{"formula": "rhombohedral BiAlO3", "sg": "R3c", "xc": "r²SCAN+rVV10", "magnetic moment [μB/atom]": 0.00}
{"formula": "Ca2Y3O2N2H", "sg": "I4/mmm", "case": "(001) surface", "xc": "r²SCAN+rVV10", "surface energy [J/m2]": 0.88}
{"formula": "BaSrCu2TeSeF2", "sg": "P4/nmm", "xc": "hybrid DFT (HSE06)", "calculated least direct gap [eV]": 1.98, "density [g/cm³]": 5.95}
{"formula": "Zr12PdC8Sb8", "sg": "R-3m, rhombohedral", "xc": "DFT (r2SCAN)", "magnetic moment [μB/atom]": 0.00}